Computed values

r2SCAN+rVV10 gives ZrO2:In (6.25 cat%) in the monoclinic P21/c phase with compensating V_O on 1.56% of sites (clamped to the polar phase's (001) plane at -2% biaxial strain, in its own lowest orientation, one quasi-random Zr30In2O63 cell) a mean Born effective charge on In atoms of 3.55 e, a mean Born effective charge on Zr atoms of 5.28 e and a mean Born effective charge on O atoms of -2.63 e.
r2SCAN+rVV10 predicts that the etch step (*O)3SiF + HF(g) + HF(g) → (*O)2SiF2 + *OH + HF(g) (HF breaking the Si-O back bond, with a second HF as the proton's relay) on amorphous SiO2 surface with 1.4 free OH/nm² (at the Si that starts bonded to F at 1.58, O at 1.63, O at 1.63 and O at 1.65 Å, whose 1.65 Å bond breaks, 1.45 nm² cell) (remark: not checked against measurements; one patch of a glass that a learned potential made; one site of one small amorphous model; the surface is metastable, as it has a lower form) has a reaction energy from separated reactants to separated products at the most favorable site found of -2.17 eV.
a collision-limit estimate on ωB97M(2)//PBE0-D3(BJ) with Lindemann falloff gives the gas-phase reaction CH3CH2C(O)CHCHCCH → CHCCHCHCO + C2H5 (remark: not checked against measurements) a log10(k_max / s⁻¹) at 300 °C in 100 Pa N2, with k_max an upper bound on the rate constant of -9.0.
rev-vdW-DF2//r2SCAN+rVV10 predicts that HfI4 adsorbed on a full inhibitor layer of butylphosphonic acid (bound by BuPO3H2 → PC4H10O3* + ½ H2; 5.4 per nm²) on bare W(110) (1.48 nm² cell) (remark: not checked against measurements) has a ΔE_ads for the molecularly adsorbed state (negative = stable) of -0.57 eV.
PBE0-D3(BJ)/SMD//B3LYP-D4 gives the aqueous hydrolysis of the Si-N bond of Si(NH2)3-N(SiH3)2 (Si3N4 cluster model) assisted by ethylenediamine (EDA) (3 further explicit waters, etchant at 1 mol/L, associative path) (remark: this method missed its lab check) a Gibbs energy ΔG of the post-reactive complex relative to the reactants at infinite separation (25 °C) of -13.5 kJ/mol.
r2SCAN+rVV10 gives MoF6 adsorbed on bare Cu(100) (1.01 nm² cell) a minimum interatomic distance between F of the adsorbed molecule and Cu of the substrate surface of 2.02 Å, a percentage elongation of the most stretched Mo-F bond of the adsorbate of 12 % and a Q_Bader(adsorbate) of -1.13 e.
ωB97M-V/SMD//B3LYP-D4 predicts that the first transition state in the aqueous cleavage of the Si-Cl bond of SiCl2(OH)-Cl by water (helped by HF) (3 further explicit waters, etchant at 1 mol/L, associative path; at this point: Si-O forms and H transfer) has a Wiberg bond order (WBO) of the silicon–chlorine bond to the leaving group of 0.84, an IAO-derived charge of the silicon center of 1.39 e, an intrinsic atomic orbital (IAO) charge of the departing chlorine of -0.35 e and a Wiberg bond index of the forming Si–O bond of 0.23.
ωB97M-V/SMD//B3LYP-D4 gives the aqueous oxidation of the Si-Si bond of Si(OSiH3)3-SiH3 (a cluster model of silicon under its native oxide) by H2O2 (3 further explicit waters, etchant at 1 mol/L, one-step oxidation) (remark: this method missed its lab check) a gas-phase ΔEel part of the activation Gibbs energy at 25 °C of 31.6 kJ/mol, a contribution of implicit solvation to the free energy of activation at 25 °C of 16.8 kJ/mol, a ΔZPVE term in ΔG‡ (25 °C) of 1.5 kJ/mol, a thermal enthalpy contribution to the Gibbs free energy of activation at 25 °C of -6.1 kJ/mol and a −TΔ‡S (25 °C) of 71.0 kJ/mol.